DFT results

transition-state theory on optB88-vdW//r²SCAN+rVV10 (no better than guessing on published processes) predicts that the initial uptake of HfI4 after the inhibitor acetylacetone (enol) (100 Pa; a full layer wherever it stays) on W(110) (clean) vs. a-SiO2 (4.1 OH nm⁻²) (under 10 Pa of precursor) (remark: r2SCAN+rVV10 missed its lab check on sticking probabilities; first steps on ideal surfaces, not a film's selectivity; one patch of a glass that a learned potential made; the reference surface relaxed to a lower form; the slab has a lower form; this approach missed its lab check on selectivity) has a log10 of the relative uptake rate on W(110) versus SiO2 at 150 °C of -17.4.